Relaxed structures from a DFT study of a Si vacancy near the interface of Al2O3 on 4H-SiC(0001)

They can include metastable forms and reference structures, such as a clean host or a free molecule. Learned potentials proposed many of the starting structures, and made any amorphous part.

A periodic cell (Al100C150H8O162Si149, charge +1, net moment 1 μB), relaxed in HSE06:
569
Lattice="10.6706 11.0892 0 -11.5242 11.0892 0 0.2194 0.2714 24.2736" pbc="T T T"
C -3.356 11.891 0.142
C 7.741 11.887 0.129
C -0.775 3.08 0.233
C -3.791 3.748 0.223
C -4.62 6.666 0.247
C 0.422 8.209 0.213
C -5.516 9.641 0.222
C 5.573 9.63 0.187
C -1.204 14.178 0.229
C -4.214 14.844 0.213
C -7.247 15.531 0.188
C 3.849 15.531 0.189
C -5.048 17.751 0.223
C 0.008 19.304 0.211
C 0.052 0.09 0.296
C -7.667 7.533 0.313
C 3.418 7.521 0.282
C -2.434 8.912 0.277
C -8.51 10.485 0.298
C 2.572 10.481 0.277
C -0.391 11.18 0.31
C -6.353 12.613 0.345
C 4.736 12.609 0.326
C -2.854 20.005 0.257
C 2.217 2.334 0.395
C 1.284 5.235 0.372
C -1.645 5.977 0.439
C 1.778 13.428 0.376
C 0.861 16.332 0.369
C -2.066 17.076 0.426
Si -2.497 2.52 0.799
Si -6.364 6.195 0.787
Si 4.731 6.201 0.767
Si -4.212 8.409 0.828
Si 6.885 8.408 0.793
Si -5.04 11.369 0.826
Si 6.048 11.356 0.81
Si -2.922 13.619 0.778
Si -5.918 14.37 0.837
Si 0.457 1.838 0.892
Si -3.374 5.45 0.916
Si 1.692 7.017 0.868
Si -7.179 9.225 0.947
Si 3.907 9.214 0.907
Si -10.226 9.902 0.895
Si 0.859 9.898 0.891
Si -2.118 10.677 0.886
Si 8.994 10.684 0.861
Si 0.023 12.93 0.888
Si 5.173 14.36 0.854
Si -3.796 16.552 0.895
Si 1.274 18.112 0.876
Si 2.63 4.057 1.01
Si -1.194 7.698 0.999
Si -8.031 12.157 1.019
Si 3.052 12.162 0.99
Si 2.202 15.147 1.006
Si -1.613 18.798 0.989
Si -0.397 4.739 1.061
Si -0.819 15.84 1.053
C -2.499 2.521 2.732
C -6.367 6.223 2.722
C 4.728 6.239 2.704
C 6.899 8.447 2.714
C 6.033 11.388 2.73
C -2.918 13.636 2.733
C 0.499 1.8 2.788
C -3.372 5.473 2.802
C 1.741 6.967 2.777
C -4.204 8.456 2.756
C -7.194 9.226 2.825
C 3.875 9.211 2.781
C -10.178 9.928 2.786
C 0.892 9.925 2.784
C -2.112 10.667 2.797
C 9.021 10.671 2.759
C -5.049 11.43 2.782
C 3.031 12.147 2.834
C 0.047 12.894 2.784
C -5.922 14.387 2.763
C 5.169 14.357 2.759
C -3.793 16.579 2.781
C 1.326 18.065 2.783
C -1.642 18.805 2.845
C 2.622 4.025 2.857
C -0.38 4.739 2.892
C -1.227 7.706 2.854
C -8.028 12.138 2.872
C 2.182 15.114 2.853
C -0.804 15.843 2.884
Si -4.62 13.175 3.307
Si -1.225 1.303 3.398
Si -2.104 4.234 3.438
Si -5.085 4.992 3.398
Si 3.042 5.765 3.415
Si -2.948 7.207 3.422
Si -5.919 7.94 3.385
Si 5.176 7.962 3.356
Si -8.905 8.698 3.426
Si 2.171 8.693 3.412
Si -0.821 9.44 3.429
Si 7.312 10.169 3.378
Si 4.333 10.914 3.416
Si -9.756 11.644 3.432
Si 1.314 11.645 3.419
Si -1.668 12.391 3.394
Si 6.462 13.116 3.369
Si -7.61 13.879 3.437
Si 3.478 13.877 3.438
Si -2.524 15.357 3.42
Si -5.506 16.122 3.375
Si 2.614 16.847 3.423
Si -3.365 18.312 3.402
Si -1.223 20.538 3.421
Si 0.912 3.508 3.464
Si 0.053 6.478 3.465
Si -3.827 10.184 3.455
Si -6.708 10.918 3.492
Si 0.476 14.602 3.46
Si -0.364 17.58 3.462
C -1.208 1.299 5.297
C 0.934 3.501 5.337
C -2.086 4.241 5.322
C 3.047 5.742 5.307
C 0.051 6.472 5.339
C -2.952 7.212 5.309
C -5.931 7.919 5.289
C 5.169 7.958 5.266
C -8.899 8.688 5.315
C 2.164 8.69 5.305
C -0.862 9.451 5.312
C 7.309 10.169 5.278
C 4.313 10.908 5.302
C -9.706 11.634 5.316
C 1.299 11.644 5.306
C -1.728 12.399 5.289
C 6.458 13.114 5.277
C -7.56 13.85 5.314
C 3.466 13.861 5.32
C 0.467 14.594 5.334
C -2.529 15.366 5.301
C -5.489 16.117 5.269
C 5.59 16.073 5.295
C 2.608 16.82 5.315
C -0.37 17.567 5.336
C -3.364 18.321 5.294
C -1.216 20.536 5.307
C -3.969 10.233 5.397
C -6.577 10.893 5.413
Si 0.509 1.773 5.941
Si 2.64 4.011 5.938
Si -0.372 4.736 5.947
Si -3.373 5.478 5.93
Si 4.743 6.248 5.923
Si 1.756 6.964 5.946
Si -1.247 7.707 5.934
Si -4.249 8.42 5.947
Si 6.873 8.455 5.916
Si -7.184 9.152 5.95
Si 3.881 9.184 5.921
Si -10.175 9.916 5.939
Si 0.872 9.919 5.933
Si -2.172 10.674 5.94
Si 9.015 10.667 5.92
Si 6.026 11.394 5.914
Si -7.977 12.113 5.948
Si 3.024 12.134 5.927
Si 0.023 12.875 5.937
Si 8.16 13.605 5.929
Si -2.959 13.669 5.903
Si 5.183 14.349 5.923
Si -5.886 14.42 5.902
Si 2.184 15.092 5.941
Si -0.802 15.841 5.944
Si -3.79 16.613 5.922
Si 4.317 17.296 5.936
Si -1.654 18.811 5.928
Si 1.34 18.051 5.952
C -5.174 10.96 6.094
C -5.096 11.302 7.613
C 0.491 1.77 7.819
C 2.627 3.995 7.813
C -0.374 4.729 7.825
C -3.362 5.475 7.809
C 4.753 6.221 7.805
C 1.76 6.945 7.826
C -1.236 7.699 7.806
C -4.231 8.407 7.821
C 6.869 8.44 7.801
C -7.216 9.15 7.831
C 3.884 9.172 7.814
C 0.898 9.9 7.812
C -2.1 10.648 7.804
C 9.008 10.66 7.803
C 6.016 11.383 7.798
C -8.055 12.123 7.809
C 3.027 12.128 7.806
C 0.037 12.858 7.81
C -2.993 13.597 7.77
C 8.149 13.601 7.815
C -5.884 14.335 7.766
C 5.183 14.349 7.809
C 2.181 15.083 7.823
C -0.818 15.82 7.818
C -3.789 16.581 7.796
C 4.317 17.297 7.822
C 1.327 18.029 7.832
C -1.66 18.798 7.802
C 0.485 20.989 7.818
Si -0.81 2.995 8.435
Si -1.658 5.977 8.446
Si -2.528 8.915 8.441
Si 8.575 8.935 8.437
Si 2.602 10.408 8.45
Si -0.385 11.124 8.43
Si -3.421 11.845 8.37
Si 7.712 11.875 8.44
Si -6.327 12.584 8.356
Si 4.744 12.623 8.424
Si -9.324 13.358 8.444
Si 1.756 13.358 8.445
Si -1.254 14.083 8.412
Si -4.209 14.874 8.447
Si -7.191 15.578 8.418
Si 3.896 15.571 8.445
Si -2.086 17.081 8.441
Si -5.064 17.805 8.45
Si -0.799 22.218 8.436
Si 1.333 5.219 8.457
Si -4.642 6.686 8.466
Si 3.463 7.448 8.452
Si 0.47 8.171 8.45
Si -5.509 9.623 8.455
Si 5.591 9.662 8.456
Si -8.486 10.399 8.455
Si 6.887 14.856 8.458
Si 0.897 16.304 8.461
Si 3.032 18.519 8.466
Si 0.046 19.263 8.454
C -6.33 12.618 10.239
C -0.825 2.979 10.313
C -1.641 5.994 10.314
C -4.637 6.689 10.345
C 3.456 7.436 10.345
C 0.481 8.156 10.34
C -2.53 8.927 10.311
C 8.569 8.937 10.312
C -0.379 11.109 10.307
C -3.432 11.857 10.276
C 7.686 11.866 10.334
C 4.743 12.634 10.293
C -9.32 13.363 10.346
C -1.274 14.065 10.286
C -7.186 15.563 10.308
C 3.896 15.566 10.336
C -2.072 17.091 10.307
C -5.06 17.791 10.328
C 0.053 19.247 10.344
C -0.797 22.202 10.316
C 1.332 5.197 10.359
C -5.516 9.64 10.355
C 5.58 9.65 10.358
C -8.489 10.416 10.352
C 2.603 10.419 10.352
C 1.759 13.361 10.353
C -4.201 14.886 10.35
C 6.895 14.88 10.371
C 0.892 16.284 10.363
C 3.022 18.519 10.358
Si 0.479 1.757 10.896
Si 2.632 3.996 10.934
Si -0.409 4.717 10.938
Si 4.766 6.21 10.928
Si 0.9 9.875 10.946
Si -2.114 10.65 10.881
Si 8.995 10.654 10.904
Si -8.025 12.147 10.933
Si 0.032 12.844 10.884
Si -2.985 13.575 10.87
Si 8.127 13.586 10.898
Si -5.896 14.337 10.889
Si 5.194 14.347 10.919
Si 2.192 15.083 10.947
Si -0.85 15.805 10.925
Si 4.331 17.296 10.95
Si -3.311 5.534 11.037
Si 1.752 6.914 10.963
Si -1.243 7.716 10.957
Si -4.226 8.408 10.994
Si 6.87 8.42 10.991
Si -7.224 9.155 10.954
Si 3.872 9.161 10.953
Si -5.125 11.367 10.957
Si 5.97 11.377 10.976
Si 3.056 12.15 10.957
Si -3.741 16.633 11.026
Si 1.317 18.001 10.969
Si -1.672 18.812 10.957
Si 0.478 20.965 10.95
H 0.511 1.715 12.371
H 4.737 6.166 12.417
H 0.038 12.814 12.359
H 4.301 17.267 12.439
O -0.522 4.653 12.519
O -2.044 10.741 12.513
O 9.074 10.734 12.536
O -3.098 13.498 12.529
O -0.966 15.727 12.504
O 2.796 4.019 12.611
O 1.837 6.87 12.623
O -1.353 7.898 12.608
O -4.189 8.28 12.59
O 6.904 8.283 12.587
O -7.341 9.254 12.602
O 3.745 9.252 12.603
O 0.881 9.677 12.588
O -5.35 11.428 12.584
O 5.74 11.422 12.603
O -7.874 12.249 12.607
O 3.204 12.246 12.632
O 8.01 13.526 12.559
O -5.907 14.264 12.558
O 5.19 14.278 12.589
O 2.353 15.101 12.626
O -3.534 16.805 12.649
O 1.398 17.955 12.63
O -1.783 18.987 12.608
O 0.46 20.766 12.591
O -3.095 5.708 12.662
Al -6.851 10.827 13.461
Al 4.238 10.826 13.472
Al -7.488 14 13.534
Al -3.418 18.516 13.548
Al -2.987 7.424 13.552
Al 3.602 13.999 13.551
Al -1.731 4.092 13.663
Al 2.013 8.487 13.666
Al -0.937 9.43 13.678
Al -1.971 12.125 13.729
Al 9.134 12.129 13.748
Al -4.616 13.44 13.732
Al -2.16 15.18 13.662
Al 1.577 19.571 13.672
Al -1.366 20.523 13.684
Al 6.482 13.455 13.754
Al 2.555 5.417 13.926
Al 2.122 16.502 13.933
O -0.768 2.608 14.134
O -1.207 13.693 14.129
O -0.632 11.11 14.389
O 10.472 11.113 14.407
O -3.351 3.772 14.584
O -2.401 8.903 14.608
O -8.382 10.136 14.586
O 2.715 10.136 14.592
O -3.573 12.111 14.589
O 7.527 12.115 14.598
O -6.379 13.045 14.618
O 4.716 13.049 14.635
O -3.784 14.858 14.56
O -2.832 19.993 14.609
O 3.939 4.391 14.715
O 2.873 7.08 14.719
O 3.505 15.48 14.725
O 2.444 18.167 14.721
O 0.477 8.783 14.769
O 0.045 19.865 14.769
Al -10.013 11.035 14.872
Al 1.075 11.03 14.869
O -9.502 12.748 14.875
O 1.579 12.744 14.882
O 1.271 4.539 14.95
O 0.833 15.626 14.952
O -1.755 16.296 15.05
Al 0.708 2.788 15.056
O -1.322 5.209 15.055
O -5.956 10.48 15.13
O 5.137 10.481 15.141
Al 0.268 13.875 15.056
O -3.458 6.817 15.238
O -3.889 17.903 15.232
Al -3.132 5.135 15.721
Al -3.57 16.219 15.713
Al -4.415 11.184 15.775
Al 6.68 11.185 15.779
Al 0.149 5.479 15.975
Al -0.286 16.568 15.977
Al -7.284 9.619 16.057
Al 3.81 9.622 16.065
Al -2.945 8.383 16.216
Al -6.785 12.462 16.227
Al 4.314 12.462 16.24
Al -3.374 19.472 16.215
Al -7.084 15.476 16.405
Al 4.013 15.475 16.413
Al 2.834 7.163 16.477
Al 2.409 18.251 16.478
O -0.133 2.388 16.64
O 0.969 6.891 16.61
Al 0.371 8.619 16.595
O -10.516 10.672 16.622
O 0.571 10.671 16.621
O -0.576 13.478 16.639
O 0.541 17.977 16.613
Al -0.054 19.706 16.595
O -5.295 15.459 16.746
O -6.573 8.013 16.822
O 4.52 8.014 16.823
O -8.796 8.88 16.835
O 2.299 8.883 16.845
O 5.8 15.461 16.757
O -3.735 10.015 16.893
O 7.363 10.015 16.894
O -5.127 12.473 16.885
O 5.972 12.473 16.895
O -7.632 11.123 17.017
O 3.46 11.125 17.027
O -7.476 13.857 17.125
O 3.618 13.858 17.131
O -1.819 19.553 17.148
O -1.393 8.462 17.151
O -2.21 5.065 17.32
O 3.251 5.532 17.255
O -2.642 16.155 17.314
O 2.823 16.622 17.258
Al 0.238 0.941 17.568
O 0.351 4.703 17.633
Al -0.2 12.031 17.565
O -0.083 15.792 17.634
O -3.805 7.451 17.712
Al -4.679 14.035 17.691
Al 6.425 14.038 17.696
O -4.235 18.54 17.708
Al -1.055 3.567 17.754
Al -1.49 14.658 17.755
Al -9.176 10.432 17.855
Al 1.911 10.439 17.858
O -2.999 13.716 18.092
O 8.107 13.716 18.092
Al -5.468 7.788 18.195
Al 5.626 7.789 18.197
Al 1.883 5.163 18.412
Al -2.46 6.475 18.361
O -9.677 12.173 18.39
O 1.408 12.181 18.387
Al 1.451 16.254 18.409
Al -2.887 17.568 18.355
O -1.449 11.229 18.547
O 9.658 11.225 18.545
O 0.575 9.068 18.633
Al -8.246 13.193 18.569
Al 2.845 13.195 18.571
O 0.155 20.16 18.632
Al -3.968 10.315 18.682
Al 7.124 10.317 18.68
O -5.545 9.481 18.895
O 5.545 9.486 18.891
Al -1.205 9.065 18.974
Al -1.628 20.165 18.97
O -0.461 2.617 19.241
O 2.378 3.548 19.2
O -0.9 13.713 19.246
O 1.945 14.639 19.201
O -8.375 9.962 19.33
O 2.7 9.985 19.344
O -1.284 7.241 19.423
Al 8.726 12.549 19.403
Al -2.378 12.553 19.404
O -5.362 14.553 19.36
O 5.738 14.555 19.364
O -1.709 18.334 19.415
O -5.736 6.468 19.516
O 5.359 6.465 19.512
O -6.926 12.276 19.486
O 4.168 12.28 19.487
O -2.904 9.313 19.624
O 8.192 9.312 19.614
O -4.159 11.903 19.555
O 6.944 11.905 19.553
O 1.697 6.427 19.683
Al -6.781 10.469 19.68
Al 4.305 10.47 19.675
O 1.273 17.52 19.677
O -2.966 5.516 19.771
Al 1.776 8.423 19.844
O -3.392 16.608 19.767
Al -5.05 16.211 19.942
Al 1.352 19.517 19.85
Al -4.623 5.121 19.951
Al 1.016 2.836 20.121
Al 0.581 13.928 20.12
Al -5.604 13.142 20.454
Al 5.492 13.143 20.456
O 3.365 8.122 20.627
O -7.749 8.11 20.666
Al -1.67 6.296 20.929
Al -2.091 17.394 20.921
O -0.897 9.695 20.995
O -1.32 20.788 20.974
Al -6.662 6.889 21.058
Al 4.427 6.891 21.054
O -10 12.461 21.063
O 1.081 12.462 21.067
O 0.687 4.176 21.204
O -1.916 12.244 21.208
O 9.192 12.244 21.208
O 0.26 15.274 21.201
Al 1.506 5.813 21.428
Al -2.594 9.192 21.425
Al 8.512 9.197 21.412
O -6.594 10.323 21.447
O 4.499 10.327 21.442
Al 1.088 16.907 21.421
O 1.363 9.101 21.529
Al -0.378 11.355 21.512
Al 10.732 11.352 21.506
O 0.939 20.227 21.532
O 3.428 5.472 21.614
O -7.099 13.645 21.621
O 3.995 13.65 21.617
O 3.003 16.565 21.616
O -0.074 6.847 21.737
O -2.819 7.402 21.721
O -0.49 17.951 21.727
O -3.241 18.498 21.715
O -4.651 5.154 21.791
O -4.318 13.435 21.799
O 6.778 13.435 21.796
O -5.075 16.242 21.782
O -5.372 7.877 21.87
O 5.722 7.879 21.855
O -1.848 4.7 22.024
Al 3.02 9.335 22.049
O -3.847 10.36 21.991
O 7.259 10.363 21.975
O -2.272 15.798 22.02
Al -8.075 9.339 22.067
Al -8.533 12.533 22.147
Al 2.561 12.542 22.136
Al -3.272 12.031 22.388
Al 7.829 12.035 22.384
Al -3.439 3.963 22.526
Al -0.022 8.538 22.527
Al -5.365 9.593 22.519
Al 5.741 9.598 22.493
Al -3.862 15.058 22.513
Al -0.439 19.638 22.525
Al -4.212 6.791 22.586
Al -7.579 15.156 22.626
Al 3.52 15.16 22.629
Al -4.639 17.883 22.566
Al -0.255 4.219 22.744
Al -0.678 15.32 22.739
O 3.533 8.074 23.149
O -8.319 10.975 23.075
O 2.746 10.972 23.052
O -2.171 20.243 23.136
O 2.631 2.81 23.215
O 1.231 5.264 23.234
O -7.532 8.112 23.185
O -1.761 9.142 23.153
O -11.131 11.437 23.158
O -0.09 11.437 23.17
O 2.185 13.912 23.197
O 0.801 16.368 23.231
H -6.165 12.866 23.525
H 4.93 12.876 23.506
H -1.374 6.295 23.624
H -1.789 17.398 23.612
